Calculated properties

wurtzite aluminium nitride (space group P6_3mc, hexagonal), C substitutional on N adjacent to a vacancy on the N sublattice, charge -1, spin 1/2, about Cs symmetry, nucleus: N with 4 Al at 1.86 to 1.91 Å, 1.9 Å from the atom with the most spin, mean of 2 alike
functional: HSE
remark: the sign means little, as η is near 1
CQ(¹⁴N): 0.27 MHz
ηQ: 0.95

α-gallium mononitride, Fe substitutional on Ga adjacent to a vacancy on the N sublattice, charge +3, spin 5/2, about C3v symmetry, nucleus: N with 4 Ga at 1.99 to 2.08 Å and 1 Fe at 2.33 Å, 2.33 Å from the atom with the most spin
functional: r²SCAN on HSE06 geometries
CQ(¹⁴N): 0.97 MHz
spin density integrated over the atom's Voronoi cell: 0.134 electrons

beta-trisilicon tetranitride, C substitutional on Si adjacent to the H interstitial, charge 0, spin 1/2, about Cs symmetry, nucleus: N with 1 C at 1.44 Å and 2 Si at 1.77 Å, 1.44 Å from the atom with the most spin
functional: PBEsol on HSE06 geometries
remark: this charge is never the stable one; the sign means little, as η is near 1
CQ(¹⁴N): 2.76 MHz

sinoite (disilicon dinitride oxide), vacancy on the N sublattice adjacent to the H interstitial, charge -1, spin 1/2, about C1 symmetry, nucleus: N with 3 Si at 1.71 to 1.78 Å, 3.21 Å from the atom with the most spin
functional: r²SCAN on HSE06 geometries
remark: this charge is never the stable one
CQ(¹⁴N): -2.10 MHz
spin density integrated over the atom's Voronoi cell: 0.056 electrons